compound	symmetry	system	method	remark	result
α-boron	R-3m	electron transport	PBEsol on HSE06 bands	The power factor isn't converged with the carriers' mesh of wavevectors	drift mobility μd at T = 300 K 270 cm2/V·s; density-of-states-weighted mobility at 300 K 730 cm2/V·s; D(300 K) 7.0 cm²/s; momentum relaxation time at 300 K 120 fs; acoustic-phonon resistivity share ρac/ρ to the nearest 5% 20; conductivity effective mass at 300 K 0.80 mₑ
β-potassium silanide	-	-	DFT (r2SCAN)	-	electron–LO-phonon coupling constant αe 2.36; Eb (electron polaron) 81 meV; polaron effective mass m*p (electron) 1.1 mₑ; αh 5.09; E_bind of the hole polaron 183 meV; effective LO phonon energy ħω_LO 34 meV
KAsF6	R-3	holes	r²SCAN with spin–orbit coupling	The holes are so heavy that they may hop rather than move in bands, which the calculation assumes	S (900 K, doping 1e+18 cm⁻³) 912 uV/K; S (900 K, doping 1e+19 cm⁻³) 714 uV/K; S (900 K, doping 1e+20 cm⁻³) 515 uV/K; S (900 K, doping 1e+21 cm⁻³) 318 uV/K
cubic perovskite rubidium magnesium fluoride	-	p-type transport	HSE06 with spin–orbit coupling	-	S (900 K, doping 1e+18 cm⁻³) 931 uV/K; S (900 K, doping 1e+19 cm⁻³) 733 uV/K; S (900 K, doping 1e+20 cm⁻³) 535 uV/K; S (900 K, doping 1e+21 cm⁻³) 337 uV/K